Calculated properties

IrPt<sub>3</sub>Ge<sub>4</sub> in Pm by PBE -> formation energy per atom -0.41 eV per atom
Mg<sub>2</sub>Cd<sub>2</sub>Se<sub>3</sub>Te in Cm by PBEsol+D3(BJ) (remark: doubtful: it includes the strain energy of another functional's geometry) -> formation energy per atom -0.71 eV per atom